NiV2S4 (No. 12) / DFT-r2SCAN / nearest neighbours (V–S): 2.34 Å / nearest neighbours (Ni–S): 2.38 Å